Simulation summary

Ta3Nb3Pd2 [C2/m] | r2SCAN | density 12.4 g/cm³
Ba2SrCrN4 [Pmmn] | r2SCAN (remark: elastically unstable) | density 5.32 g/cm³
La5AgTe8 [I-4] | r2SCAN+rVV10 | density 6.78 g/cm³
NH4BPO4F [P213] | r2SCAN (remark: elastically unstable) | density 2.15 g/cm³ [expt.: density = 2.168 g/cm³ (cubic, X-ray density)]
La2Pt4Ga3Al [P-4m2] | r2SCAN (remark: elastically unstable) | density 11 g/cm³
FeTa3S6 [P6322] | r2SCAN | density 7.40 g/cm³
HfTiAs [Pnma] | r2SCAN | density 9.64 g/cm³
EuMn4Al8 [I4/mmm] | r2SCAN | density 4.70 g/cm³
LaNb3O9 [C2] | r2SCAN | density 5.05 g/cm³
Mg2Cu6Sb5 [I4/mmm] | r2SCAN | density 6.19 g/cm³
Mg2Pd4AuTe [R-3m] | r2SCAN (remark: elastically unstable) | density 9.92 g/cm³
PdAu6 [R-3m] | r2SCAN (remark: elastically unstable) | density 17.7 g/cm³
CaFeO3 [Pnma] | r2SCAN+U | density 4.46 g/cm³
BaMg2CrH8 [P-3m1] | r2SCAN | density 3.08 g/cm³
PbO [Aem2] | r2SCAN+rVV10 | density 9.91 g/cm³ [expt.: PbO (phase not stated): density = 9.14 g/cm³ (298 K)]
double perovskite Ba2EuNbO6 [Fm-3m] | r2SCAN | density 6.57 g/cm³ [expt.: density = 6.75 g/cm³]